At the DFT-r2SCAN level, Li7NbO6 in R3 shows a κL along a at 300 K (BTE, r2SCAN) of 3.38 W/(m·K), a lattice thermal cond. κ_latt ∥ b (T = 300 K, r2SCAN, Boltzmann eq.) of 3.38 W/(m·K), a c-axis phonon thermal conductivity κph at T = 300 K (Boltzmann transport equation, r²SCAN meta-GGA) of 4.65 W/(m·K), a phonon mean free path at 50% cumulative lattice thermal conductivity at 300 K (BTE, r2SCAN) of 18.8 nm, an average lattice thermal conductivity κL at 300 K without isotope scattering (Boltzmann transport equation, r2SCAN) of 3.81 W/(m·K) and a proportion of heat-carrying phonon scattering due to four-phonon interactions in an r2SCAN BTE calculation at 300 K of 8.5 %.
According to r2SCAN+rVV10, Sn2Sr5As6 in Pbam has a κL along a at 300 K (BTE, r2SCAN) of 1.38 W/(m·K), a lattice thermal cond. κ_latt ∥ b (T = 300 K, r2SCAN, Boltzmann eq.) of 1.34 W/(m·K), a c-axis phonon thermal conductivity κph at T = 300 K (Boltzmann transport equation, r²SCAN meta-GGA) of 2.90 W/(m·K), a phonon mean free path at 50% cumulative lattice thermal conductivity at 300 K (BTE, r2SCAN) of 22.6 nm, an average lattice thermal conductivity κL at 300 K without isotope scattering (Boltzmann transport equation, r2SCAN) of 1.89 W/(m·K) and a proportion of heat-carrying phonon scattering due to four-phonon interactions in an r2SCAN BTE calculation at 300 K of 5.3 %.